Computed values

Formula; Symmetry; Method; Energy of formation [eV/atom]
Sn2ZrPb3O9; Amm2; DFT (LDA); -1.95